DFT (r2SCAN) run on orthorhombic As2Cs2Sn (Ibam, no. 72) finished: density = 4.38 g/cm³, energy above competing phases = -52 meV/atom, cohesive energy = 2.66 eV/atom
DFT (r2SCAN) run on tetragonal H5IrSr2 (I4mm, no. 107) finished: density = 5.57 g/cm³, energy above competing phases = -46 meV/atom [experimental value: H5IrSr2 (fluorite-type metal lattice, Fm-3m): density = 5.46 g/cm³]
DFT (r2SCAN) run on rhombohedral Cu3InPd2Zn4 (R3m, no. 160) finished: density = 9.25 g/cm³, cohesive energy = 3.06 eV/atom, states at Fermi level = 0.27 per eV per atom
DFT (r2SCAN) run on orthorhombic Cu2P5Si9 (Pmm2, no. 25) finished: density = 2.97 g/cm³, cohesive energy = 4.31 eV/atom, states at Fermi level = 0.19 per eV per atom
DFT (r2SCAN) run on rhombohedral C3Hf2Nb2 (R-3m, no. 166) finished: density = 10.41 g/cm³, cohesive energy = 7.78 eV/atom, states at Fermi level = 0.242 per eV per atom
DFT (r2SCAN) run on orthorhombic FeInN2 (Pna2_1, no. 33) finished: density = 6.20 g/cm³, energy above competing phases = 46 meV/atom, cohesive energy = 4.23 eV/atom
DFT (r2SCAN) run on tetragonal P2Ru2Sr (I4/mmm, no. 139) finished: density = 6.34 g/cm³, energy above competing phases = -221 meV/atom, cohesive energy = 5.28 eV/atom, states at Fermi level = 0.31 per eV per atom
DFT (r2SCAN) run on trigonal H2Nb2P (P-3m1, no. 164) finished: density = 6.36 g/cm³, energy above competing phases = 196 meV/atom, cohesive energy = 4.59 eV/atom, states at Fermi level = 0.56 per eV per atom
DFT (r2SCAN) run on BaMg3Cd2 (P6/mmm) finished: density = 4.36 g/cm³, energy above competing phases = 11 meV/atom, cohesive energy = 1.76 eV/atom, states at Fermi level = 0.55 per eV per atom
DFT (r2SCAN) run on Sc2GaC (P63/mmc) finished: density = 4.14 g/cm³, cohesive energy = 5.25 eV/atom, states at Fermi level = 0.586 per eV per atom
r2SCAN+rVV10 run on Ca2Ga2O2Se3 (P-3m1) finished: density = 4.35 g/cm³, energy above competing phases = 66 meV/atom, cohesive energy = 4.58 eV/atom
r2SCAN+rVV10 run on monoclinic Br5CCd2N (Cm, no. 8) finished: density = 3.49 g/cm³, energy above competing phases = 366 meV/atom, cohesive energy = 2.85 eV/atom
r2SCAN+rVV10 run on orthorhombic BrCr2ISe2 (Ama2, no. 40) finished: density = 5.28 g/cm³, energy above competing phases = 34 meV/atom, cohesive energy = 3.46 eV/atom
rev-vdW-DF2 run on trigonal lead bromide iodide (P3m1, no. 156) finished: density = 5.91 g/cm³, energy above competing phases = 13 meV/atom
DFT (r2SCAN) run on ZnCN2 (R3m) finished: density = 3.57 g/cm³, energy above competing phases = 62 meV/atom, cohesive energy = 4.75 eV/atom
DFT (r2SCAN) run on hexagonal LaTl2 (P6/mmm, no. 191) finished: density = 10.24 g/cm³, cohesive energy = 3.10 eV/atom, states at Fermi level = 0.768 per eV per atom
r2SCAN+rVV10 run on Be(OH)F (R3) finished: density = 2.00 g/cm³, energy above competing phases = 33 meV/atom, cohesive energy = 4.96 eV/atom
DFT (r2SCAN) run on rhombohedral CaN2Ta (R-3m, no. 166) finished: density = 8.61 g/cm³, energy above competing phases = 16 meV/atom, cohesive energy = 6.34 eV/atom, states at Fermi level = 0.31 per eV per atom
r2SCAN+D4 run on monoclinic ClF4NO (Cm, no. 8) finished: density = 2.27 g/cm³, energy above competing phases = 33 meV/atom
vdW-DF-cx run on tetragonal Br5InNa4 (I4/m, no. 87) finished: density = 3.51 g/cm³, energy above competing phases = 27 meV/atom
r2SCAN+rVV10 run on tetragonal mercuric bromide (I-42d, no. 122) finished: density = 6.17 g/cm³, cohesive energy = 1.73 eV/atom [experimental value: HgBr2 (Cmc21): cohesive energy = 1.57 eV per atom (heats of formation); HgBr2 (rhombic, Cmc21): density = 6.05 g/cm³]
DFT (r2SCAN) run on Bi2TeS2 (P3m1) finished: density = 6.68 g/cm³, energy above competing phases = 21 meV/atom, cohesive energy = 2.91 eV/atom
DFT-PBEsol run on SrPdN (P42/mmc) finished: density = 6.32 g/cm³, states at Fermi level = 0.39 per eV per atom
DFT-PBE run on tetragonal Pt2ReW (P4/mmm, no. 123) finished: density = 20.60 g/cm³, energy above competing phases = 189 meV/atom, cohesive energy = 6.93 eV/atom, states at Fermi level = 0.81 per eV per atom
DFT (r2SCAN) run on tetragonal In2LiSb (P4/mmm, no. 123) finished: density = 6.19 g/cm³, energy above competing phases = 139 meV/atom, cohesive energy = 2.42 eV/atom, states at Fermi level = 0.42 per eV per atom
DFT (r2SCAN) run on cubic Fe3MnN (Pm-3m, no. 221) finished: density = 7.00 g/cm³, energy above competing phases = 158 meV/atom, cohesive energy = 4.48 eV/atom, states at Fermi level = 0.59 per eV per atom
DFT (r2SCAN) run on AuAlBr4 (P-42c) finished: density = 4.56 g/cm³, energy above competing phases = 62 meV/atom, cohesive energy = 2.89 eV/atom
DFT (r2SCAN) run on NaTiO(AsO4) (Pna21) finished: density = 3.40 g/cm³, energy above competing phases = 31 meV/atom, cohesive energy = 5.14 eV/atom
DFT (r2SCAN) run on orthorhombic B2BeW2 (Immm, no. 71) finished: density = 13.48 g/cm³, energy above competing phases = 31 meV/atom, cohesive energy = 6.76 eV/atom, states at Fermi level = 0.35 per eV per atom
r2SCAN+rVV10 run on Tl4SrSe3 (I4/mcm) finished: density = 8.27 g/cm³, energy above competing phases = 28 meV/atom, cohesive energy = 3.32 eV/atom
r2SCAN+rVV10 run on hexagonal LaN2Zr (P6_3/mmc, no. 194) finished: density = 7.42 g/cm³, energy above competing phases = 13 meV/atom, cohesive energy = 6.78 eV/atom, states at Fermi level = 0.34 per eV per atom
r2SCAN+rVV10 run on trigonal CTe2Ti2 (P-3m1, no. 164) finished: density = 6.38 g/cm³, energy above competing phases = 133 meV/atom, cohesive energy = 5.28 eV/atom, states at Fermi level = 0.84 per eV per atom